Calculated properties

Ru(0001) with one hcp-bound O atom per four top-layer Ru atoms (2×2 periodicity), surface Ru atom (bonded to 9 Ru, and to O of the adsorbate; 1.1 Å below the adsorbate-free surface's top heavy atom) beside intact adsorbed WOCl4, surface concentration Γ = 0.99 nm⁻²
functional: r²SCAN+rVV10
remark: at best metastable, as a reacted form is lower
minimum Ru–Ru bond length: 2.61 Å
maximum bond distance r_max(Ru–Ru): 2.74 Å
Ru–O bond length to the adsorbate: 2.20 Å